PBEsol run on rhenium molybdenum tungsten sulfide (ReMoW2S8), two-dimensional crystal (remark: doubtful: the cell and its end members may not have kept one structure) finished: energy of mixing from MoWS4 and ReWS4 as such sheets = 3.485 meV/atom